DFT results

At the PBEsol level, Cd substituting for Al in In3AlAsSb3 in Pmm2 (1 in 4) (remark: doubtful) shows a substitution energy of 0.42 eV.